Computed values

SrO in #194 | HSE06 hybrid DFT | theoretical bandgap 4.71 eV [measured: SrO (phase not stated): band gap 5.7 eV (indirect, approximate)]
InZnGeN$_{3}$ in #4, start: r²SCAN | GW (G0W0 from r²SCAN) | theoretical bandgap 1.97 eV
MgLiKS$_{2}$ in #119 | DD-r²SCANH | theoretical bandgap 5.53 eV
olivine-type LuNaSiO$_{4}$ | r2SCAN meta-GGA | theoretical bandgap 4.96 eV